hydroxylated m-ZrO2 (001) surface, bridging OH density 7.5 nm⁻², following replacement of 1.9 OH nm⁻² by F (1.07 nm² surface cell) was studied in r2SCAN+rVV10, where its mean Bader charge (added F bonded to 2 Zr) equals -0.77 e and its mean F-Zr bond length (added F bonded to 2 Zr) equals 2.149 Å. Within r2SCAN+rVV10, GaN(10-10) terminated by one NH2 per top Ga and one H per top N, loaded with 4.1 HCl/nm² (0.99 nm² surface cell) is found to have a mean Bader charge (added Cl held by hydrogen bonds alone) of -0.75 e. Within r2SCAN+rVV10, S-adsorbed Nb(110) (θ = 4.3 S/nm², initially adsorbate-free surface) (0.92 nm² surface cell) is found to have a mean Bader charge (added S bonded to 4 Nb) of -1.07 e and a mean S-Nb bond length (added S bonded to 4 Nb) of 2.598 Å. Within r2SCAN+rVV10, initially bare GaAs(110), after adsorbing 22.2 F per nm² (1.35 nm² cell) (remark: a rebuilt layer, which a real surface needn't reach) is found to have a mean Bader charge (added F bonded to 2 Ga) of -0.76 e and a mean F-Ga bond length (added F bonded to 2 Ga) of 1.947 Å. Within r2SCAN+rVV10, HF-adsorbed fluorinated m-HfO2(-111) (rearranged, with surface F, 4.6 HF/nm²) (1.31 nm² surface cell) (remark: a rebuilt layer, which a real surface needn't reach) is found to have a mean Bader charge (added F bonded to 2 Hf) of -0.75 e and a mean F-Hf bond length (added F bonded to 2 Hf) of 2.087 Å. Within r2SCAN+rVV10, the hydroxyl-covered (111) facet of bixbyite-structured Y2O3 carrying 3.1 bridged OH groups per square nanometer, after taking up 2.1 HCl per square nanometer (1.94 nm² surface cell) (remark: a rebuilt layer, which a real surface needn't reach) is found to have a mean Bader charge (added H bonded to 1 O) of 0.56 e and a mean H-O bond length (added H bonded to 1 O) of 0.961 Å. Within r2SCAN+rVV10, α-quartz SiO2(10-10) with 7.6 vicinal silanols per nm², after adsorbing 4.6 HCl per nm² (1.31 nm² surface cell) is found to have a mean Bader charge (added H bonded to 1 Cl) of 0.41 e and a mean H-Cl bond length (added H bonded to 1 Cl) of 1.326 Å. a rearranged form of bare β-Si3N4(0001), after adsorbing 5.3 H per nm² (1.50 nm² cell) was studied in r2SCAN+rVV10 (remark: a rebuilt layer, which a real surface needn't reach), where its mean Bader charge (added H bonded to 1 Si) equals -0.71 e and its mean H-Si bond length (added H bonded to 1 Si) equals 1.475 Å.